Calculated properties

We ran HSE06 on r2SCAN+rVV10 geometries on the head-to-tail 90° domain wall on (011) in polar orthorhombic (Pca21) ZrO2 (a twin that exchanges b and c, by the operation (a,c,b)) (remark: not checked against measurements) and found that its EDW is 232.2 mJ/m² and its wall-migration barrier for the entire wall advancing one step, each O staying in its own cation tetrahedron is 4.4 mJ/m².